Calculated properties

Q: What does HSE06 on r2SCAN geometries give for a Zn atom (neighbours O at 1.94, 1.95, 1.96 and 2.07 Å; nearest metal Ga at 2.63 Å; 4.95 Å from the defect) at an O vacancy holding one H (charge 0; as H on metal; the missing O was bonded to 2 In and 1 Ga; nearest metals Ga at 2.0 Å, In at 2.3 Å, In at 2.9 Å, Ga at 3.0 Å and In at 3.5 Å) in low-density a-InGaZnO4 (ρ = 5.24 g/cm³) (remark: not checked against measurements; a learned potential made the glass; it may ionize in a larger cell; the isotropic part lacks core polarization; this form is never the stable one in HSE06)?
A: The isotropic HFCC of ⁶⁷Zn is 27.9 MHz, the principal ⁶⁷Zn HFCC (smallest in magnitude) is 24.5 MHz, the intermediate-magnitude principal value of the ⁶⁷Zn hyperfine tensor is 26.7 MHz and the largest-magnitude ⁶⁷Zn A-tensor principal component is 32.4 MHz.

Q: What does rev-vdW-DF2 give for a bilayer of GaSe-type GaInS2 (S-Ga-In-S from the bottom) on GaSe-type GaInS2 (S-In-Ga-S from the bottom) in AbbA BaaB stacking (site order: bottom to top, uppercase = anion) (remark: not checked against measurements)?
A: The calculated band gap is 1.46 eV.

Task: estimate the HSE06-D3(BJ)//r2SCAN+rVV10 result for the etch step (*Si)Ge(OH)3 + H2O(g) + H2O(g) → *SiH + Ge(OH)4(g) + H2O(g) (H2O breaking the last Ge-Si back bond, with a second H2O as the proton's relay; once the site has reacted with 2 H2O) on H-terminated Si0.5Ge0.5(100)-(2×1) with one H per dimer atom (at the germanium atom originally bound to oxygen at 1.78, 1.79 and 1.80 Å and to silicon at 2.39 Å, with the 2.39 Å bond being cleaved, 1.22 nm² slab model) (remark: r2SCAN+rVV10 missed its lab check on barriers; a lower path may exist; may include the relief of strain in an etched pit; one random arrangement of the alloy).
Answer: E(TS) − E(adsorbed products) 1.59 eV

Q: What does r2SCAN+rVV10 give for the band of the antisymmetric C-H stretch of CH3 bonded to N (the lower in wavenumber of 2 such; 2 modes per cell) at the reacting site after the step SiMe3(NMe2) → SiMe3* + NMe2* on bare α-quartz SiO2(0001), closed by siloxane bridges (A_cell = 1.4 nm²) (remark: such values missed their lab check in r2SCAN+rVV10; the product may have lower forms)?
A: The intensity-weighted mean harmonic frequency is 3025 cm^-1, the Morse-estimated fundamental ν01 is 2900 cm^-1 and the ω_harm (D in place of H) is 2239 cm^-1.

Q: What does r2SCAN+rVV10 give for the reaction O-AlMe2* + H2O → O-AlMe(OH)* + CH4 (co-reactant's ligand exchange; following O-H* + AlMe3 → O-AlMe2* + CH4; the grafted Al is bonded to one O and one OH of the surface) on amorphous HfO2 with 6.7×10¹⁴ OH/cm² (lateral cell area of 1.19 nm²) (remark: not checked against measurements; one patch of a glass that a learned potential made)?
A: The binding energy before reaction (negative if bound) is -0.82 eV and the ΔE_rxn from the separated reactants to the separated products, at the most favourable site found is -2.17 eV.

Q: What does ωB97X-D3(BJ) give for the transition state for conversion of WHF5 and H2 into WH2F4 and HF by homogeneous vapor-phase protonolysis (reaction path with 2S+1 = 1)?
A: The W-F distance (breaking bond) is 2.11 Å, the W-F Mayer bond order (breaking bond) is 0.52, the H···H distance (breaking bond) is 1.04 Å, the breaking H···H Mayer bond order is 0.35, the W-H distance (forming bond) is 1.83 Å and the Mayer bond order of the incipient W···H bond is 0.54.

Q: What does r2SCAN ΔSCF on r2SCAN+rVV10 geometries give for a Cl atom (in Cl3Ta; bonded to Ta) of reacted TaCl5 (split into Cl3Ta (on Co and Si), Cl (on Si) and Cl (on Co and Si)) on uncovered (111) face of CoSi2 with a terminal silicon–cobalt–silicon trilayer (surface coverage 0.91 nm⁻²) (remark: not checked against measurements; other products may be lower)?
A: The ΔEB(Cl 2p3/2) + Φ(adsorbate-free surface), relative to the average over 5 Cl bonded to Ta in gaseous TaCl5 is -2.69 eV, the initial-state part of the Cl 2p3/2 shift (relative to Cl bonded to Ta in gaseous TaCl5, a mean over 5 such atoms, after adding the adsorbate-free surface's work function) is -0.64 eV and the final-state (screening) part of the Cl 2p3/2 shift (relative to Cl bonded to Ta in gaseous TaCl5, a mean over 5 such atoms, after adding the adsorbate-free surface's work function) is -2.05 eV.

Q: What does r2SCAN+rVV10 give for the band of the Si-Cl stretch of Cl bonded to Si (mixed with the antisymmetric Si-C stretch of C bonded to four Si; 2 modes per cell) at the reacting site after the step SiH2Cl2(g) → SiH2Cl* + Cl* (at the two atoms of one dimer (bare Si and bare C)) on otherwise H-terminated Si(001)-2×1 (A_cell = 2.4 nm²) (remark: the product may have lower forms; less sure, as it couples to atoms that were held)?
A: The intensity-weighted mean harmonic frequency is 518 cm^-1 and the ω_harm (D in place of H) is 516 cm^-1.

Q: What does HSE06 give for interstitial O near the interface of monoclinic HfO2(001) on amorphous SiO2 (5.1 Å into the monoclinic HfO2 from interface 2, bonded to 3 Hf + 1 O at charge +2, bonded to 3 Hf at charge -2) (remark: one site in one model; the defect moves or rebonds away from this site)?
A: The total spin magnetization in charge state 0 is 0.00 Bohr magnetons, the shortest bond length of the O atom, to Hf, charge state 0 is 2.041 Å and the Q(O) from IAO analysis, charge state 0 is -0.76 e.

Task: estimate the ωB97M-V/SMD//B3LYP-D4 result for HCl-mediated Hf–O bond scission in the HfO2 model cluster HfF3-OHf(OH)3 in water (3 extra explicit H2O, [preassociated etchant] = 1 M, via initial coordination of the entering group to the metal) (remark: this method missed its lab check; includes the metal's uptake of water; the metal may hold too few waters; forms with a further bridge, which can be much lower, were left out).
Answer: ΔGRC relative to isolated reactants (T = 25 °C) -134.5 kJ/mol, ΔG of TS1 for Hf-Cl bond formation at 25 °C with respect to the separate reactants -101.8 kJ/mol, Gibbs free energy change from the separated reactants to the bond-intact intermediate bearing a new non-water ligand on the metal center at 25 °C -161.9 kJ/mol, G(TS2) − G(separated reactants) for the Hf–O bond-breaking step at 25 °C -96.1 kJ/mol and free energy of the product complex with respect to the isolated reactants at 25 °C -115.3 kJ/mol

Q: What does binary-encounter-Bethe (BEB) theory on G0W0 levels//ωB97X-D3(BJ) give for gaseous Zr(NMe2)2(OH) (name: bis(dimethylamido)(hydroxo)zirconium) (remark: not checked against measurements)?
A: The total ionization cross section at an incident electron energy of 50 eV is 24.4 Å², the total ionization cross section at an incident electron energy of 70 eV is 25.6 Å², the total ionization cross section at an incident electron energy of 100 eV is 24.8 Å², the total ionization cross section at an incident electron energy of 200 eV is 19.6 Å², the total ionization cross section at an incident electron energy of 500 eV is 11.5 Å² and the total ionization cross section at an incident electron energy of 1000 eV is 6.96 Å².

Q: What does HSE06 on r2SCAN+rVV10 geometries give for HfO2 (orthorhombic, Pca21, polar) with 3.12% of the anions replaced by N and 3.12% by H (lowest unconstrained ferroelectric switching pathway identified for 32 f.u., Hf32O60N2H2 supercell, zero external stress)?
A: The calculated band gap (at the transition state) is 5.32 eV.